Computed values

Formula & Symmetry & Theory & Remark & ΔH$_{mix}$ relative to In$_2$Se$_5$ (C2/m) and In$_2$S$_5$ (C2/m) [meV per atom] \\
\hline
In$_2$SeS$_4$ & #12 & DFT (LDA) & doubtful: it includes the strain energy of another functional's geometry & -30.19 \\
In$_2$Se$_2$S$_3$ & #12 & r²SCAN+D4 & doubtful: it includes the strain energy of another functional's geometry & -7.489 \\